Compound & Space group & System & Theory & Remark & Substitution energy [eV] \\
\hline
orthorhombic FeLaSi$_{2}$ & Cmcm, orthorhombic & Al-for-Si substitution (5-fold site), 1/16 substitution & HSE06 hybrid DFT & doubtful: it includes the strain energy of another functional's geometry & 1.24 \\